DFT results

compound; symmetry; functional; result
LaCuIrP2; I-4m2; GGA-PBEsol; "in-plane ρ0 × λ (⊥ c) 21.19 10⁻¹⁶ Ω m²; bulk resistivity × MFP, c direction 13.28 10⁻¹⁶ Ω m²; Poisson's ratio (Voigt–Reuss–Hill average) 0.289; longitudinal sound speed in the polycrystalline material 4.800 km s⁻¹; transverse acoustic velocity vT in polycrystalline form 2.614 km s⁻¹; ΘD (elastic) 342.5 K"
RuPtGaGe; F-43m, No. 216; r2SCAN meta-GGA; average volume per atom 14.4 Å3/atom